DFT results

Zn₃Cd₂S₃Te₂ (R3m), In_Cd (next to 1 S and 3 Te), x_In = 25% by DFT (PBE) → lattice constant a 4.174 Å, lattice constant c 52.69 Å, mean distance from the doped site to its 4 nearest neighbours 2.862 Å, change in volume per atom 1.305 %
Ta₂Mo₃ intermetallic (Fmmm), (010) face, 4.6 Å thick layer by r2SCAN meta-GGA → work function 4.62 eV
Nb₅VN₆ (niobium vanadium nitride) (P-6) by DFT-LDA → computed band gap 0.00 eV
PbSn₃O₈ (lead tin oxide) (Cmmm) by B3LYP → computed widest gap near the Fermi level 1.646 eV, computed gap between filled and empty levels 1.646 eV
MgHg₃Zn₂O₆ (magnesium mercury zinc oxide) (P3m1), Mn_Zn (site 2 of 2), 1/6 substitution by HSE06 hybrid DFT (remark: doubtful: the moment doesn't fit the electron count, so bands are partly filled on this k-mesh) → computed gap between filled and empty levels 0.000 eV, net spin moment of the cell 4 μB, largest spin moment on one atom 3.130 μB
HfSnO₄ (hafnium tin oxide) (Cmmm), (100) face, 13.6 Å thick layer by MACE-MPA-0 (machine-learned potential) → surface energy 0.87 J/m2
MgPb intermetallic (Pmma), (001) face, 10.7 Å thick layer by PET-MAD-S 1.6 (machine-learned potential) (remark: doubtful) → surface energy 0.36 J/m2
LiLaAg₂ intermetallic (P4/mmm) by PW91 → volume 23.1 Å³/atom
In2Hf2O7 (C2/m) by DFT (PBEsol) → hole mass (harmonic mean over directions) 2.153 m_e
OsFeNi₆ intermetallic (C2/m), neutral Fe_Os, 32 atoms per supercell by DFT (PBE) → mean outward shift of the defect site's first shell of neighbours -0.002 Å, largest shift of a host atom 0.018 Å
Fe₃Co₂Pt intermetallic (P2/m), (100) face, 6.3 Å thick layer by DFT (PBE) → magnetic moment 2.13 μB/atom
B20 nickel monosilicide(001) surface, 9.0 Å thick layer by DFT-LDA → density of states within about 0.2 eV of the Fermi level 0.306 states/eV per atom
PbSiGe₂ (R3m) by DFT (PBEsol) → density of states within about 0.4 eV of the Fermi level 0.171 states/eV per atom
Hf₃Ge₃N₈ (Imm2), neutral V_Ge (5-fold site), 28-atom supercell, referenced to the pure elements by DFT (PBEsol) → formation energy 3.46 eV
FeNiP (iron nickel phosphide) (P-62m), neutral V_Ni, 27-atom supercell, referenced to the pure elements by SevenNet-0 (machine-learned potential) → formation energy 0.49 eV
TiSn₂S₆ (titanium tin sulfide) (C2/m), freestanding sheet, 1L by DFT-LDA → hole mass (harmonic mean over directions) 0.288 m_e
InSbSTe₂ (R3m) by PBE+D3(BJ) (remark: doubtful) → mean electronic relative permittivity 27.65
silicon (R-3m), P_Si, -2% equibiaxial strain parallel to (111), P doping level 6.25% by DFT-LDA → computed gap between filled and empty levels 0.000 eV
CdZn₂Se₃ (cadmium zinc selenide) (P6₃mc), neutral V_Zn (site 2 of 2), 48-atom supercell, referenced to the pure elements by PET-OMAD-S+D3(BJ) (machine-learned potential) → formation energy 2.88 eV
ZrHfP₂Cl₂ (Pm) by r2SCAN+rVV10 → computed band gap 1.98 eV
Al2TeSe, sheet by DFT (PBE) (remark: doubtful) → ionization potential 5.51 eV
InAl₃P₂AsSb (Pm) by PET-OMat-S+D3(BJ) (machine-learned potential) → bulk modulus 67 GPa
Al₃In₂PAs₄ (Imm2) by PET-OMAD-S+D3(BJ) (machine-learned potential) (remark: without LO-TO splitting) → highest zone-center phonon 410 cm-1
InGaSbBi (R3m), (11-20) surface, 4.5 Å film by DFT (PBEsol) → mean distance to the nearest neighbour 2.698 Å, distance between the film's outermost nuclei 3.221 Å, shortest distance between two atoms 2.611 Å
GaAlIn₂Se₂Te₂ (Pm), freestanding sheet, 1L by r2SCAN+D3(BJ) → electron effective mass 0.22 m_e
PtMoO₄ (platinum molybdenum oxide) (Cmmm), neutral V_O (next to 1 Mo and 2 Pt), 24 atoms per supercell by DFT (PBEsol) → mean outward shift of the defect site's first shell of neighbours -0.044 Å, largest shift of a host atom 0.177 Å
Ag₂In₃ intermetallic (P-3m1), (0001) face, 17.5 Å thick layer by r2SCAN meta-GGA (remark: doubtful) → density of states within about 0.2 eV of the Fermi level 0.307 states/eV per atom
Sc₃InN₄ (scandium indium nitride) (Pmmm), O_N (site 3 of 5), 1/16 substitution by SevenNet-l3i5 (machine-learned potential) → substitution energy -2.83 eV
4H-silicon carbide(10-10) surface (P6₃mc), film thickness: 5.4 Å, termination: H by PBE0@PBE → computed smallest direct gap 4.883 eV [experimental value: bulk SiC (3C, F-43m): smallest direct gap = 6.0 eV (298 K)]
B2 CuPd(110) surface (Pm-3m), 14.7 Å thick layer by DFT-LDA (remark: doubtful: it includes the strain energy of another functional's geometry) → surface energy 1.92 J/m2
Si3Ge2Sn (P3m1), neutral Ge vacancy (site 1 of 2), 24-atom cell by DFT (PBEsol) → mean outward shift of the defect site's first shell of neighbours -0.299 Å, largest shift of a host atom 0.315 Å
SrZn₂N₂ (strontium zinc nitride) (P2/m), (110) face, 5.1 Å thick layer by DFT (PBEsol) → surface energy 0.19 J/m2